DFT results

1. clean hexagonal La₂O₃(0001), Cl atom (bonded to Hf, and to 2 La of the surface) of intact adsorbed HfCl4, coverage 0.83 × 10¹⁴ cm⁻²: r2SCAN on r2SCAN+rVV10 geometries Bader effective charge of chlorine in the ground state -0.73 e
2. chlorine-passivated Si₀.₅Ge₀.₅(100)-2×1 surface (one Cl on each dimer atom), surface Cl atom (bonded to Si and Ge; 0.8 Å below the adsorbate-free surface's top heavy atom) beside intact adsorbed O2, coverage 0.82 × 10¹⁴ cm⁻²: r2SCAN on r2SCAN+rVV10 geometries (remark: one random arrangement of the alloy; at best metastable, as a reacted form is lower; a bond of the surface opens) Bader effective charge of chlorine in the ground state -0.66 e, net Bader charge of the core-ionized chlorine atom, core-hole charge included -0.03 e
3. a-HfO₂ (6.7 OH/nm²), Cl atom (bonded to Si; one of 3 alike) of intact adsorbed Si2Cl6, coverage 0.84 × 10¹⁴ cm⁻²: r2SCAN on r2SCAN+rVV10 geometries (remark: one small patch, and a learned potential made the glass; at best metastable, as a reacted form is lower) Bader effective charge of chlorine in the ground state -0.73 e, net Bader charge of the core-ionized chlorine atom, core-hole charge included 0.02 e, change in adsorbate Bader electron population from the ground state to the core-hole state (overestimates electron transfer) 0.12, CLS_max − CLS_min for Cl 2p3/2 over like atoms (initial state) 0.35 eV